Calculated properties

DFT (r2SCAN) predicts that DyMn$_2$Ge$_2$ (I4/mmm, #139) has an intraband plasma frequency of 1.71 eV, a square root of the mean-square Fermi velocity of 1.90 ×10⁵ m/s, a figure of merit ρ$_{0λ}$ of 37.0 ×10⁻¹⁶ Ω m², a lowest plasma frequency ω$_p$ of 1.55 eV, an ω$_p$,max of 1.99 eV and a ρ$_{0λ}$ along the best axis of 35.3 ×10⁻¹⁶ Ω m².
DFT (r2SCAN) predicts that BaFeNiAs2 (I-4m2) has an intraband plasma frequency of 2.33 eV, a square root of the mean-square Fermi velocity of 2.64 ×10⁵ m/s, a figure of merit ρ$_{0λ}$ of 25.6 ×10⁻¹⁶ Ω m², a lowest plasma frequency ω$_p$ of 1.61 eV, an ω$_p$,max of 2.61 eV and a ρ$_{0λ}$ along the best axis of 20.2 ×10⁻¹⁶ Ω m².